First-principles data

Task: estimate the r2SCAN result for Y2Cu2Si3 (space group Cmcm).
Answer: yttrium 4d occupation number per atom 2.3, mean energy of the filled yttrium 4d states measured from the Fermi level -3.03 eV, copper 3d occupation number per atom 9.7, mean energy of the filled copper 3d states measured from the Fermi level -3.81 eV, silicon 3p occupation number per atom 3.1 and mean energy of the filled silicon 3p states measured from the Fermi level -3.66 eV

Q: What does r2SCAN give for Ba2AlH7 (space group C2/c)?
A: The barium 5p occupation number per atom is 6.0, the band center ε_5p − E_VBM of occupied Ba states is -11.68 eV, the aluminum 3p occupation number per atom is 2.2, the band center ε_3p − E_VBM of occupied Al states is -2.68 eV, the hydrogen 1s occupation number per atom is 1.4 and the band center ε_1s − E_VBM of occupied H states is -1.77 eV.

Q: What does r2SCAN+rVV10 give for UBi6S12 (space group R-3)?
A: The sulfur 3p occupation number per atom is 4.6 and the band center ε_3p − E_VBM of occupied S states is -1.92 eV.

Task: estimate the r2SCAN+rVV10 result for C12H7Cl2NO6 (space group Pc).
Answer: carbon 2p occupation number per atom 2.3, band center ε_2p − E_VBM of occupied C states -5.96 eV, hydrogen 1s occupation number per atom 0.5, band center ε_1s − E_VBM of occupied H states -7.22 eV, oxygen 2p occupation number per atom 4.6 and band center ε_2p − E_VBM of occupied O states -4.49 eV

Q: What does r2SCAN give for GaAg3Ca2Ge4 (space group P-4m2)?
A: The germanium 4s occupation number per atom is 1.6, the mean energy of the filled germanium 4s states measured from the Fermi level is -8.55 eV, the germanium 4p occupation number per atom is 3.3 and the mean energy of the filled germanium 4p states measured from the Fermi level is -3.05 eV.

Q: What does r2SCAN+U+rVV10 give for RbIn2CrBr6 (space group P21/c)?
A: The rubidium 4p occupation number per atom is 6.0, the band center ε_4p − E_VBM of occupied Rb states is -10.54 eV, the indium 5s occupation number per atom is 1.9, the band center ε_5s − E_VBM of occupied In states is -2.41 eV, the indium 5p occupation number per atom is 0.9 and the chromium 3d occupation number per atom is 4.5.

Q: What does r2SCAN give for ilmenite-type MgSiO3?
A: The silicon 3p occupation number per atom is 0.9, the band center ε_3p − E_VBM of occupied Si states is -4.47 eV, the oxygen 2p occupation number per atom is 5.2 and the band center ε_2p − E_VBM of occupied O states is -2.46 eV.

Q: What does r2SCAN+rVV10 give for alpha-K2Te2?
A: The potassium 3p occupation number per atom is 6.0, the band center ε_3p − E_VBM of occupied K states is -13.96 eV, the tellurium 5s occupation number per atom is 1.8, the band center ε_5s − E_VBM of occupied Te states is -10.28 eV, the tellurium 5p occupation number per atom is 4.8 and the band center ε_5p − E_VBM of occupied Te states is -1.65 eV.

Task: estimate the r2SCAN result for ScLaB12 (space group P4/mmm).
Answer: boron 2p occupation number per atom 2.5 and mean energy of the filled boron 2p states measured from the Fermi level -5.89 eV

Task: estimate the r2SCAN+rVV10 result for Bi2AlY6 (space group P-62m).
Answer: yttrium 4d occupation number per atom 2.1, mean energy of the filled yttrium 4d states measured from the Fermi level -1.82 eV, aluminum 3p occupation number per atom 2.6, mean energy of the filled aluminum 3p states measured from the Fermi level -1.69 eV, bismuth 6s occupation number per atom 1.6 and mean energy of the filled bismuth 6s states measured from the Fermi level -11.63 eV

Q: What does r2SCAN give for RhCoLa2Ge4 (space group Amm2)?
A: The lanthanum 5d occupation number per atom is 2.2, the mean energy of the filled lanthanum 5d states measured from the Fermi level is -2.58 eV, the lanthanum 4f occupation number per atom is 0.2, the mean energy of the filled lanthanum 4f states measured from the Fermi level is -1.68 eV, the cobalt 3d occupation number per atom is 7.9 and the mean energy of the filled cobalt 3d states measured from the Fermi level is -1.67 eV.

Q: What does r2SCAN give for LiSrLaTeO6 (space group F-43m)?
A: The tellurium 5p occupation number per atom is 1.2, the band center ε_5p − E_VBM of occupied Te states is -5.00 eV, the oxygen 2p occupation number per atom is 5.1 and the band center ε_2p − E_VBM of occupied O states is -2.06 eV.